Q: What does PET-OMAD-S (machine-learned potential) give for ordered Si₀.₅Sn₀.₅ (Pnnm)?
A: The shear modulus (VRH average) is 28.88 GPa, the VRH Young's modulus is 74.27 GPa, the Poisson's ratio from the Hill-averaged bulk and shear moduli is 0.286, the calculated Vickers hardness (empirical relation) is 4.360 GPa, the aggregate compressional wave velocity V_P is 4.598 km s⁻¹ and the speed of sound (shear waves, polycrystal) is 2.517 km s⁻¹.

Q: What does GGA-PBEsol give for cesium barium iridium hydride (CsBaIrH₆) (F4̄3m)?
A: The shear modulus (VRH average) is 9.08 GPa, the VRH Young's modulus is 24.79 GPa, the c11 is 48.02 GPa, the c12 is 22.09 GPa and the c44 is 7.13 GPa.

Task: estimate the EAM (force field) result for TiCu₂ intermetallic (P6/mmm).
Answer: shear modulus (VRH average) 43.30 GPa, VRH Young's modulus 114.0 GPa, c11 190.5 GPa, c12 78.84 GPa, c13 47.98 GPa and c33 200.5 GPa

Task: estimate the rVV10 result for Nb2AgCl12 (P-1).
Answer: shear modulus (VRH average) 9.52 GPa, VRH Young's modulus 24.50 GPa, maximum zone-centre vibrational frequency of the computational cell 388.7 cm-1 and Poisson's ratio from the Hill-averaged bulk and shear moduli 0.286

Q: What does PET-OMat-S (machine-learned potential) give for Ba3La (Fm-3m)?
A: The shear modulus (VRH average) is 6.13 GPa, the VRH Young's modulus is 16.05 GPa, the c11 is 18.54 GPa, the c12 is 11.68 GPa, the c44 is 9.04 GPa and the Poisson's ratio from the Hill-averaged bulk and shear moduli is 0.308.

Q: What does SevenNet-l3i5 (machine-learned potential) give for lanthanum scandium oxide (LaScO₂) (R3̄m)?
A: The shear modulus (VRH average) is 35.05 GPa, the VRH Young's modulus is 95.14 GPa, the c11 is 153.9 GPa, the c12 is 86.05 GPa, the c13 is 76.57 GPa and the c33 is 222.2 GPa.

Q: What does PET-MAD-S 1.6 (machine-learned potential) give for zirconium tungsten tin sulfide (ZrWSn₂S₈) (C2/m)?
A: The shear modulus (VRH average) is 24.81 GPa, the VRH Young's modulus is 61.08 GPa, the Poisson's ratio from the Hill-averaged bulk and shear moduli is 0.231, the aggregate compressional wave velocity V_P is 3.955 km s⁻¹, the speed of sound (shear waves, polycrystal) is 2.340 km s⁻¹ and the Debye temperature (elastic) is 269.5 K.

Task: estimate the PET-OMat-S (machine-learned potential) result for stannite-type Ag₂GeS₄Zn.
Answer: shear modulus (VRH average) 21.73 GPa, VRH Young's modulus 58.09 GPa, c11 72.25 GPa, c12 48.92 GPa, c13 51.11 GPa and c33 91.02 GPa

Task: estimate the GGA-PBEsol result for Al₃BSb₄ (P4̄m2).
Answer: shear modulus (VRH average) 32.80 GPa, VRH Young's modulus 83.54 GPa, c11 108.5 GPa, c12 26.85 GPa, c13 45.17 GPa and c33 102.7 GPa

Task: estimate the GGA-PBEsol result for ordered InP₀.₈Sb₀.₂ (Imm2).
Answer: shear modulus (VRH average) 29.14 GPa, VRH Young's modulus 75.29 GPa, Poisson's ratio from the Hill-averaged bulk and shear moduli 0.292, calculated Vickers hardness (empirical relation) 4.401 GPa, aggregate compressional wave velocity V_P 4.434 km s⁻¹ and speed of sound (shear waves, polycrystal) 2.405 km s⁻¹

Task: estimate the PET-OMat-S (machine-learned potential) result for Ni5PtCo2 (I4/mmm).
Answer: shear modulus (VRH average) 97.30 GPa, VRH Young's modulus 249.3 GPa, maximum zone-centre vibrational frequency of the computational cell 284.6 cm-1, E_mix (ref. Ni₃Co and Pt₃Co, both Pm3̄m) -10.99 meV/atom, Poisson's ratio from the Hill-averaged bulk and shear moduli 0.281 and aggregate compressional wave velocity V_P 5.409 km s⁻¹

Q: What does GGA-PBEsol give for Au3Hg2In3Te8 (P-4)?
A: The shear modulus (VRH average) is 15.01 GPa, the VRH Young's modulus is 40.77 GPa, the c11 is 59.86 GPa, the c12 is 42.15 GPa, the c13 is 42.17 GPa and the c33 is 59.27 GPa.

Task: estimate the SevenNet-0 (machine-learned potential) result for C₂Sc₃Te₂Y (P3m1).
Answer: shear modulus (VRH average) 49.50 GPa, VRH Young's modulus 125.5 GPa, c11 145.0 GPa, c12 61.22 GPa, c13 58.01 GPa and c33 168.6 GPa

Q: What does GGA-PBEsol give for CdHgZn2Se4 (P-42m)?
A: The shear modulus (VRH average) is 20.46 GPa, the VRH Young's modulus is 54.92 GPa, the c11 is 73.27 GPa, the c12 is 48.93 GPa and the c13 is 50.13 GPa.

Task: estimate the GGA-PBEsol result for Hg₃Se₂Te₂Zn (Amm2).
Answer: shear modulus (VRH average) 15.39 GPa, VRH Young's modulus 41.71 GPa, Poisson's ratio from the Hill-averaged bulk and shear moduli 0.355, aggregate compressional wave velocity V_P 3.020 km s⁻¹, speed of sound (shear waves, polycrystal) 1.432 km s⁻¹ and Debye temperature (elastic) 154.6 K

Task: estimate the MACE-MPA-0 (machine-learned potential) result for titanium zirconium niobium silicide (TiZrNb₂Si₂) (I4mm).
Answer: shear modulus (VRH average) 65.37 GPa, VRH Young's modulus 170.9 GPa, c11 205.2 GPa, c12 170.7 GPa, c13 80.70 GPa and c33 257.4 GPa